Simulation summary

DFT-HSE06 predicts that N on O's site next to a vacancy of O in wurtzite ZnO [P63mc] (charge +2, spin 1/2, about Cs symmetry, nucleus: Zn with 1 N at 1.88 Å and 2 O at 1.89 Å, 1.88 Å from the atom with the most spin) (remark: the isotropic part lacks core polarization) has an isotropic part of the zinc-67 hyperfine coupling of -36.5 MHz and a ⁶⁷Zn dipolar hyperfine coupling T (A∥ = a_iso + 2T) of -3.38 MHz.